Task: estimate the DD-RSH-CAM result for the manganese interstitial (Mn_i) in 2H-WS2 (No. 194).
Answer: nearest-neighbour Mn–S distance, charge state +2 2.47 angstrom and nearest-neighbour Mn–S distance, charge state +1 2.49 angstrom

Task: estimate the DD-RSH-CAM result for interstitial Mn in 2H-MoS2 (P63/mmc) (remark: this charge state isn't settled).
Answer: nearest-neighbour Mn–S distance, charge state +2 2.48 angstrom, nearest-neighbour Mn–S distance, charge state +1 2.49 angstrom, nearest-neighbour Mn–S distance, charge state 0 2.48 angstrom and nearest-neighbour Mn–S distance, charge state -1 2.48 angstrom